## CuAl2Se3I (space group Cm)
r2SCAN+rVV10 results
valence-band separation E<sub>v1</sub> − E<sub>v2</sub>: 0.36 eV

## SrZr4(AsO4)6 (space group R-3)
r2SCAN meta-GGA results
valence-band separation E<sub>v1</sub> − E<sub>v2</sub>: 0.00 eV

## IrSe2F (space group P3m1)
r2SCAN+rVV10 results
valence-band separation E<sub>v1</sub> − E<sub>v2</sub>: 0.05 eV

## monoclinic Ca<sub>4</sub>PS<sub>2</sub>Br (space group P2/m)
r2SCAN meta-GGA results
valence-band separation E<sub>v1</sub> − E<sub>v2</sub>: 0.34 eV

## orthorhombic rubidium lithium lutetium oxide RbLiLu<sub>2</sub>O<sub>4</sub> (space group Cmcm)
r2SCAN meta-GGA results
valence-band separation E<sub>v1</sub> − E<sub>v2</sub>: 0.02 eV

## tetragonal titanium platinum bismuth antimonide Ti<sub>3</sub>Pt<sub>4</sub>Bi<sub>2</sub>Sb<sub>2</sub> (space group I-42m)
r2SCAN meta-GGA results
valence-band separation E<sub>v1</sub> − E<sub>v2</sub>: 0.13 eV

## ZnIn2O4 (space group Pnma)
r2SCAN meta-GGA results
valence-band separation E<sub>v1</sub> − E<sub>v2</sub>: 0.20 eV

## rhombohedral calcium magnesium telluride CaMgTe<sub>2</sub> (space group R-3m)
r2SCAN+rVV10 results
valence-band separation E<sub>v1</sub> − E<sub>v2</sub>: 0.00 eV

## rhombohedral MgPt(BO<sub>3</sub>)<sub>2</sub> (space group R-3)
r2SCAN meta-GGA results
valence-band separation E<sub>v1</sub> − E<sub>v2</sub>: 0.46 eV

## rhombohedral sodium thallium iodide NaTlI<sub>2</sub> (space group R-3m)
r2SCAN+rVV10 results
valence-band separation E<sub>v1</sub> − E<sub>v2</sub>: 0.87 eV

## monoclinic calcium lanthanum telluride CaLa<sub>2</sub>Te<sub>4</sub> (space group P2/m)
r2SCAN+rVV10 results
valence-band separation E<sub>v1</sub> − E<sub>v2</sub>: 0.02 eV

## tetragonal SrPbBi<sub>2</sub>TiNb<sub>2</sub>O<sub>12</sub> (space group I4mm)
r2SCAN meta-GGA results
valence-band separation E<sub>v1</sub> − E<sub>v2</sub>: 0.35 eV

## YAs2O4Cl (space group P4212)
r2SCAN meta-GGA results
valence-band separation E<sub>v1</sub> − E<sub>v2</sub>: 0.00 eV

## orthorhombic sodium copper zirconium telluride NaCuZrTe<sub>3</sub> (space group Pnma)
r2SCAN+rVV10 results
valence-band separation E<sub>v1</sub> − E<sub>v2</sub>: 0.00 eV

## orthorhombic barium lanthanum gold telluride BaLaAuTe<sub>3</sub> (space group Pnma)
r2SCAN+rVV10 results
valence-band separation E<sub>v1</sub> − E<sub>v2</sub>: 0.05 eV

## SrCuScSe3 (space group Cmcm)
r2SCAN meta-GGA results
valence-band separation E<sub>v1</sub> − E<sub>v2</sub>: 0.04 eV

## cubic Mg<sub>4</sub>B<sub>6</sub>O<sub>12</sub>Se (space group I-43m)
r2SCAN meta-GGA results
valence-band separation E<sub>v1</sub> − E<sub>v2</sub>: 0.00 eV

## monoclinic Lu<sub>2</sub>O<sub>2</sub>(O<sub>2</sub>) (space group C2/m)
r2SCAN meta-GGA results
valence-band separation E<sub>v1</sub> − E<sub>v2</sub>: 0.02 eV

## triclinic C<sub>12</sub>H<sub>9</sub>NO<sub>3</sub>S<sub>2</sub> (space group P-1)
r2SCAN+rVV10 results
valence-band separation E<sub>v1</sub> − E<sub>v2</sub>: 0.20 eV

## trigonal PrNdGeI<sub>2</sub> (space group P3m1)
r2SCAN+rVV10 results
valence-band separation E<sub>v1</sub> − E<sub>v2</sub>: 0.00 eV

## monoclinic thallium yttrium chloride Tl<sub>3</sub>YCl<sub>6</sub> (space group C2)
r2SCAN+rVV10 results
valence-band separation E<sub>v1</sub> − E<sub>v2</sub>: 0.11 eV

## monoclinic strontium tin nitride Sr<sub>3</sub>SnN (space group C2/m)
r2SCAN+rVV10 results
valence-band separation E<sub>v1</sub> − E<sub>v2</sub>: 0.00 eV

## orthorhombic sodium palladium oxide Na<sub>2</sub>PdO<sub>2</sub> (space group Cmc2<sub>1</sub>)
r2SCAN meta-GGA results
valence-band separation E<sub>v1</sub> − E<sub>v2</sub>: 0.00 eV

## LiB2AsO6 (space group R-3)
r2SCAN meta-GGA results
valence-band separation E<sub>v1</sub> − E<sub>v2</sub>: 0.00 eV